HSE06 run on CuAu-type InGaAs₂, uniaxially strained by +3% along [001], zero transverse strain finished: calculated min. direct gap = 0.411 eV, E_strain = 6.848 meV atom⁻¹, uniaxial stress (tension positive) = 2.917 GPa; vs experiment: Ga0.5In0.5As (alloy, F-43m): band gap = 0.72 eV (polycrystal, 300 K, direct, n = 5e16 to 2.5e18 cm-3, photoconductivity)
PBEsol run on TaAl₄ (space group R3̄m, #166) finished: phonon contribution to the basal-plane electrical resistivity at 300 K = 11.36 μΩ·cm, phonon contribution to the c-axis resistivity at 300 K = 34.92 μΩ·cm, electron-phonon interaction constant lambda = 0.562, mean free path of electrons at 300 K = 7.340 nm
LDA+SOC run on RbIrS2 (space group R-3m) finished: m_e* = 0.37 m₀
OFR2 run on B₃AlP₃As (space group Amm2, #38), pressurized to 1.5 GPa finished: mean atomic volume = 14.2 Å³ per atom
r2SCAN run on SnHgS₂ (space group P3m1, #156) finished: ΔE_f = -0.35 eV/atom
MACE-MPA-0 (machine-learned potential) run on Ag₅Sn (space group C2, #5) finished: Hill shear modulus = 19.01 GPa, Hill-averaged Young's modulus = 51.92 GPa, elastic stiffness constant C11 = 91.33 GPa, elastic stiffness constant C12 = 59.19 GPa, elastic stiffness constant C13 = 44.97 GPa, elastic stiffness constant C33 = 98.64 GPa
r2SCAN run on In4N2PAs (space group Pm) (remark: without LO-TO splitting) finished: highest phonon wavenumber at q = 0 (without LO–TO splitting) = 499 1/cm
r2SCAN run on IrIn2 (space group P-62m) finished: calculated bandgap energy = 0.00 eV
ωB97X run on K₄IBrCl₂F₄ (space group Amm2, #38), (001)-plane biaxial strain: -4.5%, cell clamped out of plane finished: calculated min. direct gap = 8.297 eV
PBEsol run on Mg₃BeO₄ (space group Cm, #8) finished: ΔE_f = -2.64 eV/atom
HSE06 run on RuNi₃Al₄ (space group Im3̄m, #229) finished: electronic density of states near the Fermi level (within about 0.2 eV) = 0.323 states/eV per atom
PBEsol run on YAuAgIn (space group F4̄3m, #216) finished: lowest ω_opt(Γ) (< 0 if imaginary) = 79.36 1/cm, electron-phonon interaction constant lambda = 0.468, mean free path of electrons at 300 K = 7.099 nm